Relaxed structures from a DFT study of Rh(hfac)(CO)2 adsorbed on Rh(111) precovered with 10.2 Si per nm²

They can include metastable forms and reference structures, such as a clean host or a free molecule. Learned potentials proposed many of the starting structures, and made any amorphous part.

A slab (C7F6HO4Rh101Si16), relaxed in rev-vdW-DF2 with the first 50 atoms held:
135
Lattice="13.4753 0 0 -6.7377 11.67 0 0 0 27.5" pbc="T T F"
Rh 0 1.556 6
Rh 2.695 1.556 6
Rh 5.39 1.556 6
Rh 8.085 1.556 6
Rh 10.78 1.556 6
Rh -1.347 3.89 6
Rh 1.348 3.89 6
Rh 4.043 3.89 6
Rh 6.738 3.89 6
Rh 9.433 3.89 6
Rh -2.695 6.224 6
Rh 0 6.224 6
Rh 2.695 6.224 6
Rh 5.39 6.224 6
Rh 8.085 6.224 6
Rh -4.043 8.558 6
Rh -1.347 8.558 6
Rh 1.348 8.558 6
Rh 4.043 8.558 6
Rh 6.738 8.558 6
Rh -5.39 10.892 6
Rh -2.695 10.892 6
Rh 0 10.892 6
Rh 2.695 10.892 6
Rh 5.39 10.892 6
Rh 1.348 0.778 8.2
Rh 4.043 0.778 8.2
Rh 6.738 0.778 8.2
Rh 9.433 0.778 8.2
Rh 12.128 0.778 8.2
Rh 0 3.112 8.2
Rh 2.695 3.112 8.2
Rh 5.39 3.112 8.2
Rh 8.085 3.112 8.2
Rh 10.78 3.112 8.2
Rh -1.347 5.446 8.2
Rh 1.348 5.446 8.2
Rh 4.043 5.446 8.2
Rh 6.738 5.446 8.2
Rh 9.433 5.446 8.2
Rh -2.695 7.78 8.2
Rh 0 7.78 8.2
Rh 2.695 7.78 8.2
Rh 5.39 7.78 8.2
Rh 8.085 7.78 8.2
Rh -4.043 10.114 8.2
Rh -1.347 10.114 8.2
Rh 1.348 10.114 8.2
Rh 4.043 10.114 8.2
Rh 6.738 10.114 8.2
Rh 4.038 2.329 10.329
Rh 6.745 2.337 10.349
Rh -1.354 7.014 10.35
Rh 6.746 7.013 10.342
Rh 0.005 0.003 10.366
Rh 2.691 0.004 10.361
Rh 10.783 0.004 10.355
Rh -1.35 2.336 10.35
Rh 1.343 2.34 10.367
Rh 9.429 2.337 10.376
Rh 8.095 4.648 10.374
Rh 0.003 4.672 10.378
Rh 2.696 4.668 10.395
Rh 5.387 4.655 10.354
Rh 10.784 4.651 10.37
Rh -4.039 7.004 10.371
Rh 1.339 7.006 10.381
Rh 4.038 7.004 10.376
Rh -5.376 9.338 10.388
Rh -2.703 9.339 10.377
Rh 0.011 9.34 10.364
Rh 2.684 9.337 10.363
Rh 5.39 9.341 10.357
Rh -1.346 11.667 10.369
Rh 1.34 11.657 10.363
Rh 8.069 1.529 12.568
Rh -0.029 1.578 12.615
Rh 2.711 1.599 12.591
Rh 5.364 1.602 12.583
Rh 10.793 1.557 12.616
Rh -1.335 3.86 12.582
Rh 4.059 3.882 12.585
Rh -2.703 6.21 12.585
Rh -0.034 6.234 12.571
Rh 5.383 6.232 12.574
Rh 8.062 6.244 12.553
Rh -1.367 8.584 12.588
Rh 4.066 8.57 12.617
Rh 6.734 8.555 12.642
Rh -2.715 10.902 12.612
Rh 2.679 10.904 12.598
Rh 5.392 10.883 12.618
Rh 6.713 3.919 12.68
Rh 2.722 6.222 12.721
Rh 1.368 8.538 12.734
Rh -5.402 10.873 12.672
Rh 0.003 10.914 12.702
Rh 1.329 3.898 12.765
Rh 9.426 3.898 12.865
Rh -4.066 8.569 12.879
Si 1.205 5.619 14.334
Si -2.456 7.627 14.325
Si 2.728 0.054 14.439
Si 5.346 0.128 14.449
Si -2.429 4.73 14.407
Si 4.195 5.318 14.417
Si -0.08 9.282 14.393
Si 13.409 0.027 14.46
Si 9.34 2.076 14.482
Si 1.344 2.299 14.466
Si 6.736 2.305 14.453
Si 7.925 4.899 14.504
Si 7.957 7.634 14.515
Si 5.298 7.753 14.472
Si 2.802 9.362 14.476
Si 4.027 11.637 14.485
O -1.628 7.443 15.833
O 0.967 5.724 15.986
C -0.633 8.454 16.197
F -2.543 9.835 16.626
Rh -2.074 5.433 16.665
C 1.177 6.738 16.866
C 0.528 7.91 16.95
C 11.012 3.725 17.138
C -1.362 9.43 17.144
F 3.391 6.032 17.388
F -0.6 10.517 17.399
O 10.813 2.651 17.514
H 0.885 8.569 17.744
C 2.19 6.346 17.93
F -1.645 8.851 18.338
C -1.765 5.921 18.524
F 1.753 5.25 18.597
F 2.395 7.327 18.833
O -1.617 6.037 19.654

A slab (C7F6HO4Rh101Si16), relaxed in rev-vdW-DF2 with the first 50 atoms held:
135
Lattice="13.4753 0 0 -6.7377 11.67 0 0 0 27.5" pbc="T T F"
Rh 0 1.556 6
Rh 2.695 1.556 6
Rh 5.39 1.556 6
Rh 8.085 1.556 6
Rh 10.78 1.556 6
Rh -1.347 3.89 6
Rh 1.348 3.89 6
Rh 4.043 3.89 6
Rh 6.738 3.89 6
Rh 9.433 3.89 6
Rh -2.695 6.224 6
Rh 0 6.224 6
Rh 2.695 6.224 6
Rh 5.39 6.224 6
Rh 8.085 6.224 6
Rh -4.043 8.558 6
Rh -1.347 8.558 6
Rh 1.348 8.558 6
Rh 4.043 8.558 6
Rh 6.738 8.558 6
Rh -5.39 10.892 6
Rh -2.695 10.892 6
Rh 0 10.892 6
Rh 2.695 10.892 6
Rh 5.39 10.892 6
Rh 1.348 0.778 8.2
Rh 4.043 0.778 8.2
Rh 6.738 0.778 8.2
Rh 9.433 0.778 8.2
Rh 12.128 0.778 8.2
Rh 0 3.112 8.2
Rh 2.695 3.112 8.2
Rh 5.39 3.112 8.2
Rh 8.085 3.112 8.2
Rh 10.78 3.112 8.2
Rh -1.347 5.446 8.2
Rh 1.348 5.446 8.2
Rh 4.043 5.446 8.2
Rh 6.738 5.446 8.2
Rh 9.433 5.446 8.2
Rh -2.695 7.78 8.2
Rh 0 7.78 8.2
Rh 2.695 7.78 8.2
Rh 5.39 7.78 8.2
Rh 8.085 7.78 8.2
Rh -4.043 10.114 8.2
Rh -1.347 10.114 8.2
Rh 1.348 10.114 8.2
Rh 4.043 10.114 8.2
Rh 6.738 10.114 8.2
Rh 8.092 4.64 10.338
Rh -4.044 7.013 10.341
Rh -1.359 7.013 10.349
Rh 1.346 7.017 10.347
Rh 4.055 7.012 10.347
Rh 0.004 0.011 10.378
Rh 2.682 0.004 10.367
Rh 5.388 0.006 10.371
Rh 10.783 0.001 10.366
Rh -1.332 2.318 10.381
Rh 1.345 2.319 10.381
Rh 4.04 2.32 10.377
Rh 6.741 2.331 10.364
Rh 9.426 2.33 10.362
Rh 10.786 4.65 10.366
Rh -0.008 4.669 10.375
Rh 2.701 4.671 10.377
Rh 5.38 4.654 10.357
Rh 6.736 7.014 10.357
Rh -2.694 9.347 10.36
Rh 5.398 9.339 10.366
Rh 8.081 9.339 10.38
Rh 0.008 9.353 10.374
Rh 2.684 9.352 10.352
Rh 1.339 11.665 10.38
Rh 8.078 6.216 12.506
Rh 8.085 1.536 12.618
Rh 10.792 1.582 12.613
Rh -1.373 3.895 12.615
Rh 4.065 3.905 12.62
Rh 6.72 3.932 12.629
Rh 1.341 3.985 12.624
Rh -2.685 6.225 12.594
Rh 5.363 6.231 12.602
Rh -0.013 6.251 12.601
Rh 2.696 6.252 12.598
Rh -1.365 8.553 12.627
Rh 4.045 8.559 12.579
Rh -5.442 10.838 12.632
Rh -2.684 10.851 12.59
Rh 2.684 10.912 12.643
Rh 5.37 10.86 12.609
Rh 2.728 1.601 12.673
Rh 5.38 1.596 12.658
Rh 9.449 3.912 12.676
Rh -4.047 8.536 12.652
Rh 1.354 8.557 12.655
Rh 0.01 10.902 12.727
Rh -0.045 1.585 12.831
Rh 6.735 8.522 12.825
Si -4.032 11.57 14.247
Si 1.441 2.552 14.321
Si 6.744 2.4 14.441
Si 8.082 4.809 14.429
Si -1.401 5.375 14.428
Si 4.051 5.374 14.445
Si 1.342 5.605 14.437
Si 8.196 7.505 14.446
Si 6.634 11.528 14.434
Si 5.324 0.022 14.455
Si 10.783 0.038 14.494
Si 9.443 2.298 14.458
Si -2.622 7.739 14.485
Si 5.177 7.747 14.492
Si -0.025 9.255 14.477
Si 2.786 9.331 14.459
O -4.459 11.576 15.898
O 1.638 2.747 15.971
C -5.889 11.528 16.252
F 8.032 9.197 16.609
Rh 4.377 0.112 16.71
C 0.836 2.279 16.958
C 6.145 0.137 17.132
C 0.423 1.013 17.091
C 7.387 10.267 17.112
F 6.071 9.971 17.215
F -0.197 4.367 17.413
O 7.251 0.14 17.464
H -0.244 0.792 17.924
C 0.501 3.349 17.977
F -5.612 10.437 18.373
C 3.78 0.453 18.517
F 1.636 3.878 18.493
F -0.236 2.862 18.997
O 3.565 0.733 19.608

A slab (C7F6HO4Rh101Si16), relaxed in rev-vdW-DF2 with the first 50 atoms held:
135
Lattice="13.4753 0 0 -6.7377 11.67 0 0 0 27.5" pbc="T T F"
Rh 0 1.556 6
Rh 2.695 1.556 6
Rh 5.39 1.556 6
Rh 8.085 1.556 6
Rh 10.78 1.556 6
Rh -1.347 3.89 6
Rh 1.348 3.89 6
Rh 4.043 3.89 6
Rh 6.738 3.89 6
Rh 9.433 3.89 6
Rh -2.695 6.224 6
Rh 0 6.224 6
Rh 2.695 6.224 6
Rh 5.39 6.224 6
Rh 8.085 6.224 6
Rh -4.043 8.558 6
Rh -1.347 8.558 6
Rh 1.348 8.558 6
Rh 4.043 8.558 6
Rh 6.738 8.558 6
Rh -5.39 10.892 6
Rh -2.695 10.892 6
Rh 0 10.892 6
Rh 2.695 10.892 6
Rh 5.39 10.892 6
Rh 1.348 0.778 8.2
Rh 4.043 0.778 8.2
Rh 6.738 0.778 8.2
Rh 9.433 0.778 8.2
Rh 12.128 0.778 8.2
Rh 0 3.112 8.2
Rh 2.695 3.112 8.2
Rh 5.39 3.112 8.2
Rh 8.085 3.112 8.2
Rh 10.78 3.112 8.2
Rh -1.347 5.446 8.2
Rh 1.348 5.446 8.2
Rh 4.043 5.446 8.2
Rh 6.738 5.446 8.2
Rh 9.433 5.446 8.2
Rh -2.695 7.78 8.2
Rh 0 7.78 8.2
Rh 2.695 7.78 8.2
Rh 5.39 7.78 8.2
Rh 8.085 7.78 8.2
Rh -4.043 10.114 8.2
Rh -1.347 10.114 8.2
Rh 1.348 10.114 8.2
Rh 4.043 10.114 8.2
Rh 6.738 10.114 8.2
Rh 12.126 2.329 10.331
Rh 0.01 9.345 10.346
Rh -2.696 9.351 10.33
Rh 0.001 0 10.361
Rh 2.689 0.009 10.363
Rh 5.389 0.005 10.354
Rh 1.344 2.338 10.368
Rh 4.04 2.349 10.358
Rh 6.741 2.333 10.362
Rh 9.423 2.33 10.359
Rh 0 4.663 10.384
Rh 2.692 4.67 10.396
Rh 5.386 4.668 10.377
Rh 8.084 4.651 10.357
Rh 10.779 4.657 10.363
Rh -4.044 7.006 10.361
Rh -1.351 6.997 10.355
Rh 1.354 7.02 10.362
Rh 4.042 7.01 10.393
Rh 6.734 7.002 10.382
Rh -5.394 9.347 10.367
Rh 2.69 9.339 10.375
Rh 5.387 9.341 10.37
Rh 1.356 11.66 10.375
Rh 4.037 11.667 10.372
Rh -1.398 8.56 12.532
Rh 8.073 1.529 12.609
Rh -0.046 1.572 12.577
Rh 2.717 1.577 12.597
Rh 5.365 1.575 12.617
Rh 10.793 1.584 12.603
Rh -1.384 3.876 12.588
Rh 4.054 3.863 12.636
Rh -2.688 6.217 12.647
Rh -0.033 6.233 12.605
Rh 8.098 6.228 12.602
Rh -4.025 8.562 12.616
Rh -2.706 10.886 12.61
Rh -0.009 10.91 12.609
Rh 5.393 10.885 12.617
Rh 6.723 3.904 12.659
Rh 9.441 3.91 12.655
Rh 2.655 6.224 12.667
Rh 5.402 6.228 12.697
Rh 1.278 8.542 12.688
Rh 4.075 8.556 12.656
Rh 6.785 8.568 12.672
Rh -5.387 10.873 12.688
Rh 2.678 10.912 12.726
Rh 1.327 3.876 12.775
Si 4.043 5.397 14.331
Si 2.691 9.228 14.333
Si 1.302 2.22 14.427
Si 9.422 2.315 14.443
Si -1.373 5.312 14.438
Si 1.234 5.547 14.414
Si 5.449 7.879 14.436
Si -0.234 9.32 14.421
Si 2.769 0.033 14.458
Si 5.394 0.019 14.481
Si 13.406 0.026 14.453
Si 10.8 0.106 14.488
Si 6.724 2.299 14.454
Si 8.077 4.759 14.46
Si 8.212 7.722 14.451
Si -2.57 7.811 14.468
O 3.539 5.94 15.913
O 2.764 8.882 15.979
C 2.114 5.831 16.22
F 2.697 3.566 16.743
Rh 5.068 7.323 16.723
C 1.812 8.329 16.778
C 1.524 7.02 16.896
C 6.323 8.573 17.144
C 1.989 4.63 17.181
F 1.019 10.538 17.178
F 0.696 4.255 17.324
O 7.081 9.384 17.462
H 0.736 6.781 17.614
C 1.244 9.34 17.764
F 0.09 8.918 18.322
F 2.462 4.93 18.417
C 5.041 6.587 18.519
F 2.134 9.555 18.768
O 5.19 6.176 19.578

A slab (C7F6HO4Rh101Si16), relaxed in rev-vdW-DF2 with the first 50 atoms held:
135
Lattice="13.4753 0 0 -6.7377 11.67 0 0 0 27.5" pbc="T T F"
Rh 0 1.556 6
Rh 2.695 1.556 6
Rh 5.39 1.556 6
Rh 8.085 1.556 6
Rh 10.78 1.556 6
Rh -1.347 3.89 6
Rh 1.348 3.89 6
Rh 4.043 3.89 6
Rh 6.738 3.89 6
Rh 9.433 3.89 6
Rh -2.695 6.224 6
Rh 0 6.224 6
Rh 2.695 6.224 6
Rh 5.39 6.224 6
Rh 8.085 6.224 6
Rh -4.043 8.558 6
Rh -1.347 8.558 6
Rh 1.348 8.558 6
Rh 4.043 8.558 6
Rh 6.738 8.558 6
Rh -5.39 10.892 6
Rh -2.695 10.892 6
Rh 0 10.892 6
Rh 2.695 10.892 6
Rh 5.39 10.892 6
Rh 1.348 0.778 8.2
Rh 4.043 0.778 8.2
Rh 6.738 0.778 8.2
Rh 9.433 0.778 8.2
Rh 12.128 0.778 8.2
Rh 0 3.112 8.2
Rh 2.695 3.112 8.2
Rh 5.39 3.112 8.2
Rh 8.085 3.112 8.2
Rh 10.78 3.112 8.2
Rh -1.347 5.446 8.2
Rh 1.348 5.446 8.2
Rh 4.043 5.446 8.2
Rh 6.738 5.446 8.2
Rh 9.433 5.446 8.2
Rh -2.695 7.78 8.2
Rh 0 7.78 8.2
Rh 2.695 7.78 8.2
Rh 5.39 7.78 8.2
Rh 8.085 7.78 8.2
Rh -4.043 10.114 8.2
Rh -1.347 10.114 8.2
Rh 1.348 10.114 8.2
Rh 4.043 10.114 8.2
Rh 6.738 10.114 8.2
Rh 4.038 2.329 10.329
Rh 6.745 2.337 10.349
Rh -1.355 7.014 10.35
Rh 6.746 7.013 10.342
Rh 0.005 0.003 10.366
Rh 2.691 0.004 10.361
Rh 10.783 0.004 10.355
Rh -1.35 2.336 10.35
Rh 1.343 2.34 10.367
Rh 9.429 2.337 10.376
Rh 8.095 4.648 10.374
Rh 0.003 4.672 10.378
Rh 2.696 4.668 10.395
Rh 5.387 4.655 10.354
Rh 10.784 4.651 10.37
Rh -4.039 7.004 10.371
Rh 1.339 7.005 10.381
Rh 4.038 7.003 10.376
Rh -5.376 9.338 10.388
Rh -2.704 9.339 10.377
Rh 0.011 9.34 10.364
Rh 2.684 9.337 10.362
Rh 5.389 9.34 10.357
Rh -1.346 11.667 10.369
Rh 1.34 11.657 10.363
Rh 8.069 1.53 12.568
Rh -0.029 1.578 12.615
Rh 2.711 1.598 12.59
Rh 5.364 1.603 12.583
Rh 10.793 1.558 12.616
Rh -1.335 3.86 12.582
Rh 4.059 3.882 12.585
Rh -2.703 6.21 12.585
Rh -0.033 6.234 12.571
Rh 5.383 6.232 12.575
Rh 8.062 6.244 12.553
Rh -1.366 8.584 12.588
Rh 4.066 8.57 12.617
Rh 6.734 8.555 12.642
Rh -2.715 10.902 12.612
Rh 2.679 10.904 12.598
Rh 5.392 10.883 12.618
Rh 6.713 3.919 12.681
Rh 2.721 6.222 12.723
Rh 1.368 8.538 12.732
Rh -5.402 10.873 12.672
Rh 0.003 10.914 12.703
Rh 1.329 3.898 12.764
Rh 9.426 3.898 12.864
Rh -4.066 8.569 12.878
Si 1.204 5.617 14.334
Si -2.457 7.628 14.325
Si 2.728 0.054 14.439
Si 5.346 0.129 14.449
Si -2.429 4.73 14.407
Si 4.195 5.318 14.418
Si -0.078 9.28 14.393
Si 13.409 0.027 14.46
Si 9.34 2.077 14.482
Si 1.344 2.298 14.466
Si 6.736 2.305 14.453
Si 7.925 4.899 14.505
Si 7.957 7.634 14.515
Si 5.298 7.753 14.473
Si 2.8 9.362 14.476
Si 4.026 11.637 14.485
O -1.63 7.445 15.834
O 0.961 5.721 15.986
C -0.633 8.454 16.197
F -2.54 9.838 16.628
Rh -2.08 5.435 16.665
C 1.173 6.733 16.866
C 0.527 7.907 16.95
C 11.007 3.727 17.139
C -1.359 9.431 17.144
F 3.38 6.007 17.391
F -0.595 10.518 17.397
O 10.81 2.653 17.515
H 0.886 8.565 17.744
C 2.183 6.338 17.932
F -1.641 8.854 18.339
C -1.797 5.928 18.527
F 1.735 5.251 18.607
F 2.399 7.323 18.829
O -1.668 6.049 19.659
